NbMnPd6 (P4/mmm, #123) by r2SCAN (remark: without LO-TO splitting) → highest zone-center phonon frequency 210 cm⁻¹
Sb2S2Se (R-3m, #166) by PET-OMat-S+D3(BJ) (machine-learned potential) (remark: without LO-TO splitting) → highest zone-center phonon frequency 278 cm⁻¹
TiAg5 (P4/mmm, #123) by EAM (force field) (remark: without LO-TO splitting) → highest zone-center phonon frequency 223 cm⁻¹
Ag7Al (P-1, #2) by PBEsol (remark: without LO-TO splitting) → highest zone-center phonon frequency 206 cm⁻¹
SrRh2S6 (P-31m, #162) by PBEsol (remark: without LO-TO splitting) → highest zone-center phonon frequency 320 cm⁻¹
PbZrN2 (R-3m, #166) by PBEsol (remark: without LO-TO splitting) → highest zone-center phonon frequency 545 cm⁻¹
hcp Ni (P63/mmc, #194) by PBEsol (remark: without LO-TO splitting) → highest zone-center phonon frequency 306 cm⁻¹
CdHgZnS3 (P3m1, #156) by Stillinger-Weber (force field) (remark: without LO-TO splitting) → highest zone-center phonon frequency 445 cm⁻¹
CrPt4Zn (P4/mmm) by HSE06 (remark: not the ground state; doubtful; without LO-TO splitting) → highest zone-center phonon frequency 281 cm⁻¹
SrBi2S4 (R-3m, #166) by rev-vdW-DF2 (remark: without LO-TO splitting) → highest zone-center phonon frequency 261 cm⁻¹
Ba2TiSTe2Se (Immm, #71) by PET-MAD-S 1.6 (machine-learned potential) (remark: without LO-TO splitting) → highest zone-center phonon frequency 225 cm⁻¹
Li2TlAsI6 (R-3) by r2SCAN (remark: without LO-TO splitting) → highest zone-center phonon frequency 239 cm⁻¹
HfZr3O8 (C222, #21) by MACE-MPA-0 (machine-learned potential) (remark: without LO-TO splitting) → highest zone-center phonon frequency 688 cm⁻¹
HgMgSeTe (R3m, #160) by PET-OMat-S (machine-learned potential) (remark: without LO-TO splitting) → highest zone-center phonon frequency 274 cm⁻¹
Y3Tl (Pm-3m, #221) by SevenNet-0 (machine-learned potential) (remark: without LO-TO splitting) → highest zone-center phonon frequency 124 cm⁻¹
NbMoN2 (Pmma) by MACE-MPA-0 (machine-learned potential) (remark: without LO-TO splitting) → highest zone-center phonon frequency 572 cm⁻¹
SrPdFeAl5 (Imm2, #44) by PET-OMat-S (machine-learned potential) (remark: without LO-TO splitting) → highest zone-center phonon frequency 422 cm⁻¹
Mg3Hg4Se7 (R3m, #160) by PET-MAD-S 1.6 (machine-learned potential) (remark: without LO-TO splitting) → highest zone-center phonon frequency 317 cm⁻¹
AgCu (P4/mmm, #123) by EAM (force field) (remark: without LO-TO splitting) → highest zone-center phonon frequency 208 cm⁻¹
TaNb5P6 (R3, #146) by PET-OMat-S (machine-learned potential) (remark: without LO-TO splitting) → highest zone-center phonon frequency 416 cm⁻¹
KSnTa2O6 (Fm-3m, #225) by PBEsol (remark: without LO-TO splitting) → highest zone-center phonon frequency 849 cm⁻¹
Co2Fe2Ni3 (Cm, #8) by EAM (force field) (remark: without LO-TO splitting) → highest zone-center phonon frequency 292 cm⁻¹
Cs2CuAuI6 (I4/mmm, #139) by PET-OMAD-S (machine-learned potential) (remark: without LO-TO splitting) → highest zone-center phonon frequency 261 cm⁻¹
BaVO2H (P4/mmm, #123) by MACE-MPA-0 (machine-learned potential) (remark: without LO-TO splitting) → highest zone-center phonon frequency 885 cm⁻¹
Ge2SeTe, sheet, in-plane strain: +1.5%, biaxial by r2SCAN (remark: doubtful: it relaxed to a cell whose proportions differ from the given one's by over 8%; without LO-TO splitting) → highest zone-center phonon frequency 230 cm⁻¹
PbNi2Cl6 (P-31m, #162) by PBEsol (remark: without LO-TO splitting) → highest zone-center phonon frequency 282 cm⁻¹
SrCuSeF (P4/nmm, #129) by PBEsol (remark: without LO-TO splitting) → highest zone-center phonon frequency 302 cm⁻¹
C4H12Br4CuN2 (C2/c, #15), at p = 9 GPa by rVV10 (remark: doubtful: the cell isn't fully relaxed; without LO-TO splitting) → highest zone-center phonon frequency 3142 cm⁻¹
SrSc2FeO6 (R-3) by PET-OMat-S (machine-learned potential) (remark: without LO-TO splitting) → highest zone-center phonon frequency 574 cm⁻¹
TaSSe, sheet by PET-OMat-S (machine-learned potential) (remark: without LO-TO splitting) → highest zone-center phonon frequency 356 cm⁻¹
Pt4P2O9 (Pnma, #62) by PBEsol (remark: without LO-TO splitting) → highest zone-center phonon frequency 1148 cm⁻¹
ZrTaSe2Te2 (P-3m1) by HSE06+D3(BJ) (remark: without LO-TO splitting) → highest zone-center phonon frequency 293 cm⁻¹